Calculations on Cu3 Ti1 (Fm$\bar{3}$m) with HSE06 hybrid DFT yield a density of states within about 0.2 eV of the Fermi energy of 0.651 states/eV per atom, an avg. Fermi velocity v$_F$ of 3.980 10⁵ m/s, a G$_{VRH}$ of 36.33 GPa, a Young's modulus E in the Hill approximation of 100.3 GPa and a Voigt-Reuss-Hill Poisson ratio ν$_{VRH}$ of 0.381.
Calculations on BiGaO3 (Cm) with DFT (PBEsol) yield a minimum optical phonon frequency ω$_{min}$ at the Γ point (imaginary modes negative) of 69.32 cm-1, a mean electronic dielectric constant ε$_∞$ of 5.699 and a static refractive index n(0) averaged over directions of 2.387.
With HSE06 hybrid DFT, we obtain for Al5 As2 P2 Sb1 (R3m) (at 6 gigapascals) a calculated direct band gap of 1.701 eV.
Calculations on Ca1 La1 Zn4 (F$\bar{4}$3m) with r2SCAN meta-GGA yield a ρ of 5.997 g/cm3, a mean NN distance of 2.935 Å, a lattice constant a of 7.873 Å and an average distance from the La site to its 16 nearest neighbors of 3.299 Å.